Computed values

At the DFT (r2SCAN) level, copper diffusion along the (10-12)[1-210] symmetric tilt grain boundary in hexagonal close-packed ruthenium (remark: this method missed its lab check; may depend on the cell's width) shows an Em^[10-1-1] (Cu interstitial/interstitialcy) of 1.95 eV.